monoclinic HfO2 (space group P21/c), W on Hf's site, charge -2, spin 1, about C1 symmetry, nucleus: Hf with 7 O at 2.04 to 2.32 Å, 2.87 Å from the atom with the most spin; r2SCAN on HSE06 geometries (remark: this charge is never the stable one); ∫(ρ↑ − ρ↓) dV over the atom's Voronoi cell: -0.052 electrons
amorphous In-Ga-Zn oxide (In:Ga:Zn = 3:1:2), O atom (of a hydroxyl; neighbours Zn at 2.01 Å (which has 6 O), In at 2.18 Å (5 O), In at 2.36 Å (6 O); H at 0.967 Å; 0.97 Å from the defect) at interstitial H (charge +1; as a hydroxyl; nearest metals Zn at 2.4 Å, In at 2.5 Å, Ga at 2.6 Å, Ga at 2.9 Å and In at 2.9 Å), 1 eV broadening, energy scale calibrated to ZnO's measured peak; LAK with a full core hole on r2SCAN geometries (remark: not checked against measurements; a learned potential made the glass; includes a lasting rearrangement of the glass); absolute height of the 1st of 2 peaks in the oxygen K-edge absorption spectrum: 1.11 Mb; peak absorption cross section at the oxygen K edge (2nd peak out of 2): 0.91 Mb
AlN in the flat-layer P6_3/mmc-type hexagonal structure (planarity imposed), with Zn on 25% and Zr on 25% of cation sites, zero pressure, one Al24Zn12Zr12N48 SQS; r2SCAN (remark: not checked against measurements); energy above the wurtzite phase: 132.1 meV per formula unit
SiH3CH3* → SiH2CH3* + H* on the Si-terminated tetragonal MoSi2(112) surface; r2SCAN+rVV10//rev-vdW-DF2 (remark: the same calculation in rev-vdW-DF2 missed its lab check); forward activation barrier from the adsorbed reactant: 0.36 eV; TS energy vs. gas-phase reactant: 0.05 eV
a-InGaZnO4 (cooling rate 3 K/ps), Zn atom (bonded to 4 O; to 5 O without the defect; 2.32 Å from the defect) at an O vacancy (charge +2; the missing O was bonded to 1 In, 1 Ga and 2 Zn; nearest metals Zn at 2.1 Å, Zn at 2.3 Å, In at 2.5 Å, Zn at 3.0 Å and Ga at 3.1 Å); r2SCAN (remark: not checked against measurements; a learned potential made the glass; includes a lasting rearrangement of the glass; without the cell's charged background, about 0.2 eV higher per unit of positive charge; with the core hole its sign may differ); initial-state Zn 1s core-level shift (CLS) from the mean Zn binding energy in the defect-free film: 0.43 eV; initial-state Zn 1s core-level shift (CLS) from the same atom's binding energy in the pristine structure: 0.49 eV
amorphous In2O3 (a-In2O3), In atom (bonded to 5 O and 1 H; to 6 O without the defect; 1.96 Å from the defect) at an O vacancy holding two H (charge +2; as one H on metal and a hydroxyl; the missing O was bonded to 4 In; nearest metals In at 2.0 Å, In at 2.1 Å, In at 2.7 Å, In at 2.8 Å and In at 3.8 Å); HSE06 on r2SCAN geometries (remark: such values missed their lab check, which had only other elements; a learned potential made the glass); quadrupole coupling constant C_Q of ¹¹⁵In: -227 MHz
diffusion of the interstitial H along the Σ3 (111)[1-10] symmetric tilt grain boundary in CsCl-type NiAl; PBEsol (remark: not checked against measurements); barrier height for diffusive migration along [1-10]: 0.83 eV; barrier height for diffusive migration along [11-2]: 0.83 eV; migration barrier along the easiest direction, referenced to bulk: 0.27 eV; migration barrier in the easiest direction minus the bulk's, plus the segregation energy: -0.35 eV
OH-terminated amorphous SiO2 (4.1 OH nm⁻²), O atom (in a molecule with no bond to the surface; bonded to C and Si; one of 4 alike) of intact adsorbed Si(OEt)4, 0.69 nm⁻² coverage; HSE06 ΔSCF on r2SCAN+rVV10 geometries (remark: its lab check passed, but had no case like this; one small patch, and a learned potential made the glass; the surface is metastable, as it has a lower form); binding energy E_b of the oxygen 1s level with respect to the vacuum level of the surface without adsorbates (calibrated to one measured line): 537.91 eV; O 1s binding energy shift relative to the substrate peak: -0.26 eV
Ru(0001) with 1 ML of H in fcc sites, surface Ru atom (bonded to 3 H and 9 Ru, and to Br of the adsorbate; 0.1 Å above the adsorbate-free surface's top heavy atom) beside reacted Br2 (split into 2 × Br (on Ru)), 0.99 nm⁻² coverage; RPBE ΔSCF on r2SCAN+rVV10 geometries (remark: other products may be lower); E_B(Ru 3d5/2) (E_F = 0, calibrated to one experimental line): 279.96 eV; Ru 3d5/2 binding energy shift relative to the substrate peak: -0.04 eV
O vacancy near the interface of amorphous Al2O3 on bixbyite In2O3(001), 0.1 Å into the bixbyite In2O3 from interface 2, total charge +1, reaction: H in the O vacancy → the vacancy + H on a nearby anion; HSE06 (remark: one path at one site in one model; may include a change elsewhere in the stack; not checked against measurements); E_a (forward): 1.47 eV; backward barrier: 1.98 eV; reaction energy (negative = exothermic): -0.51 eV
titanium nitride (space group Fm-3m, No. 225), large two-dimensional adatom island on the (100) face, unreconstructed, Wulff construction at 0 K using steps along [010] and [011]; RPBE on rescaled PBEsol geometries (remark: the same calculation in r2SCAN+rVV10 missed its lab check); island shape anisotropy (largest width over smallest width): 1.41; total length of steps along [010], normalized to the island perimeter: 100 %; total length of steps along [011], normalized to the island perimeter: 0.0 %
the reaction CCCC* → CCC* + C* on Ru/Si-terminated CsCl-type RuSi(110); harmonic transition-state theory on rev-vdW-DF2 (remark: this method missed its lab check on barriers; the surface itself rearranges); log10 of the forward rate constant in s⁻¹ at 200 °C: -2.7; log10 of the forward rate constant in s⁻¹ at 300 °C: 0.1; log10 of the forward rate constant in s⁻¹ at 400 °C: 2.0; base-10 logarithm of the per-site reverse rate constant in s⁻¹ at 300 °C and unit coverages: 0.7
gaseous TiEt2; ωB97M-V//PBE0-D3(BJ); relative energy of the broken-symmetry singlet (triplet = 0): 29.6 kJ mol⁻¹
*CH3CNHCH → *CH3CNHC + *H over Rh(111); rev-vdW-DF2 (remark: this method missed its lab check); forward activation barrier from the adsorbed reactant: 0.76 eV
4H-silicon carbide, boron-oxygen pair (B_C–O_i), 4H polytype, charge -1, Cs symmetry, atom: the defect's O, with 1 B and 2 Si as neighbours; r2SCAN; largest wavenumber from the one-atom partial Hessian (rest of the lattice frozen): 1068 cm-1; Einstein wavenumber along the intermediate principal axis (all other atoms fixed): 529 cm-1; single-atom vibrational frequency in the softest direction with all other atoms frozen: 210 cm-1
substrate-free ultrathin film of anatase-type TiO2 (parent space group I41/amd, (112) orientation, 6 cation layers), 1 substitutional (NH)_O per 29 Å² of each surface; LDA on r2SCAN+rVV10 geometries (remark: not checked against measurements; sensitive to the arrangement of H); absolute value of the vacuum-level discontinuity across the film: 0.01 eV